Calculated properties

formula	symmetry	case	functional	remark	result
wz-AlN with Ge and compensating vacancies on 18.8% and 6.25% of the cation lattice sites, respectively	-	stress-free, one quasi-random Al36Ge9N48 cell	DFT-HSE06	-	longitudinal bulk acoustic wave velocity along the c axis, open circuit 9.78 km s⁻¹
N2H4* → 2 NH2* on Ir(211)	-	-	optB88-vdW//rev-vdW-DF2	not checked against measurements	ΔE_rxn (species adsorbed separately) -2.44 eV
gaseous RuOI	-	name: iodooxoruthenium	r²SCAN-D4//ωB97X-D3(BJ)	not checked against measurements; an electronic state is unsure; probably a little low, as the bonds to iodine come out too short	negative-ion vertical detachment energy 2.84 eV
GaN	-	V_{N}-V_{Ga} complex, net spin 2 μB at charge +2 and 1 μB at charge +1	DFT-r2SCAN	this method missed its lab check	(2+/+) level relative to the valence band maximum 0.35 eV; (2+/+) level's depth below the conduction band minimum 2.01 eV
interstitial H in amorphous Ga-Zn oxide (Ga:Zn = 1:5)	-	150-atom sample no. 4, Fermi level at the conduction band minimum, against ½H2	DFT-HSE06	a learned potential made the glass; the activation energy is too high, to judge by measurements	formation energy of the most stable site plus percolation barrier for migration, charge +1 0.32 eV
aqueous cleavage of the Si-O bond of Si(CH3)3-OSi(CH3)2(OSi(CH3)3) by acid hydrolysis with H3O⁺	-	3 further explicit waters, etchant at 1 mol/L, direct path with no adduct	ωB97M-V/SMD//B3LYP-D4	this method missed its lab check; probably too high, as the hydronium must stay beside the bond	free energy of the pre-reaction complex with respect to the isolated reactants at 25 °C 24.4 kJ mol⁻¹; Gibbs energy of the transition state relative to the separated reactants (Si-O forms and Si-O breaks, 25 °C) 84.2 kJ/mol; ΔGPC relative to isolated reactants (T = 25 °C) 37.7 kJ mol⁻¹
interstitial Cl in amorphous InGaZnO4	-	at a site where it rests at charge -1 as a chloride ion, with Cl bonded to In at 2.50 Å, Ga at 2.58 Å, Ga at 2.68 Å, Fermi level at the conduction band minimum, against ½Cl2	DFT-r2SCAN	a learned potential made the glass; not checked against measurements; one site in one model; includes a lasting rearrangement of the glass	E_f (q = -1) -0.67 eV
amorphous In-Ga-Zn oxide (In:Ga:Zn = 1:1:4)	-	O vacancy holding one H (charge 0; with one electron trapped on metals)	HSE06 on r²SCAN geometries	not checked against measurements; a learned potential made the glass; such forms are almost never the stable ones; some sites may ionize in a larger cell	average overall EPR linewidth (standard deviation) from In, Ga and H hyperfine interactions for 4 sites 104.2 mT; smallest overall electron spin resonance rms line width due to In, Ga and H hyperfine structure among 4 sites 5.7 mT; largest overall EPR linewidth (standard deviation) from In, Ga and H hyperfine interactions across 4 sites 280.6 mT; site-to-site scatter (1σ, 4 sites) in the standard deviation of the entire EPR pattern arising from In, Ga and H hyperfine interactions 121.4 mT
rearranged form of amorphous Si3N4 with F and NH, after replacing 1.7 N per nm² by 3 F each	-	reaction N(surface) + 3 HF(g) → 3 F(surface) + NH3(g), 1.16 nm² cell	RPBE//r²SCAN+rVV10	not checked against measurements; a rebuilt layer, which a real surface needn't reach; its edge-sharing tetrahedra may be unusually reactive; one patch of a glass that a learned potential made	mean reaction energy between zero coverage and this coverage -3.73 eV; average reaction energy from 0.9 per nm² to this coverage -3.57 eV
bare (010)-oriented β-Ga2O3 surface	-	C atom (in C2H6N; bonded to 3 H and N; one of 2 alike) of the adsorbed product of the step SiMe3(NMe2) → SiMe3* + NMe2*, coverage 0.73 per nm²	HSE06 ΔSCF on r²SCAN+rVV10 geometries	not checked against measurements; the surface is metastable, as it has a lower form; the product may have lower forms	ΔBE(C 1s) vs. C bonded to 3 H and 1 N in Me3SiNMe2(g) -0.06 eV
wurtzite ZnO	P63mc	As on O's site, charge 0, spin 1/2, about Cs symmetry, nucleus: Zn with 3 O at 1.96 to 1.98 Å and 1 As at 2.35 Å, 2.35 Å from the atom with the most spin	DFT-HSE06	the isotropic part lacks core polarization	principal component of A(⁶⁷Zn) with the smallest absolute value 1.72 MHz; ⁶⁷Zn principal hyperfine coupling constant (intermediate in magnitude) 3.60 MHz; principal component of A(⁶⁷Zn) with the largest absolute value 16.2 MHz
Cu substituting for Si at the coincidence interface of Si-terminated CoSi2(111) with Ta-terminated WC-type TaN(0001)	-	one solute atom per 0.86 nm², matched at 7:12 surface cells, rotated by 10.9°, TaN strained by -2.2% and -2.2%	RPBE	not checked against measurements; an idealized interface, with no sites tried inside the TaN	lowest segregation energy, referenced to a substitutional site in bulk CoSi2 (negative values favour segregation) -0.69 eV
non-polar orthorhombic (Pbcn) HfO2 with Si on 12.5% of the cation sites, with the dopants filling adjacent cation planes in turn, normal to the polar phase's a axis	-	stress-free, Hf28Si4O64 cell	HSE06 on r²SCAN+rVV10 geometries	not checked against measurements	offset of the highest occupied level from that of the polar Pca2_1 phase, aligned at the anions -0.08 eV; CBM position referenced to the CBM of the polar Pca21 phase, using anion alignment 0.10 eV
CH2NCH2/Cu(111)	-	-	rev-vdW-DF2	this method missed its lab check	formation energy (gas-phase references: CH4, NH3, H2) 3.11 eV
hydroxylated m-ZrO2(-111) surface (4.5 bridging OH/nm²)	-	reaction O-H* + Ru(tmm)(CO)3 → O-Ru(CO)3(tmm·H)* (Ru(tmm)(CO)3 = tricarbonyl(trimethylenemethane)ruthenium) at a full inhibitor layer of butanethiol (bound by BuSH + OH* → C4H9S* + H2O; 3.0 per nm²), 1.33 nm² cell, gas at 10 Pa	transition-state theory on HSE06-D3(BJ)//r²SCAN+rVV10	not checked against measurements; other bonds change too; the product can fall back, so it assumes a further step that takes 1 s; with estimated vibrations	log10 of the net turnover frequency in s⁻¹ at 150 °C, neglecting competing reactions -14.0; log10 of the net turnover frequency in s⁻¹ at 250 °C, neglecting competing reactions -13.9; log10 of the net turnover frequency in s⁻¹ at 350 °C, neglecting competing reactions -13.8
single Zn impurity on a subsurface Co site 1.9 Å deep in ferromagnetic Co(0001)	-	-	rev-vdW-DF2	-	vertical position of Zn above the clean surface's outermost atoms -1.96 Å; Zn displacement from the ideal lattice site 0.02 Å; shortest Zn–Co distance 2.49 Å; Bader charge on Zn 0.15 e; change in the slab's magnetic moment -2.5 μB; largest shift in a host atom's position 0.06 Å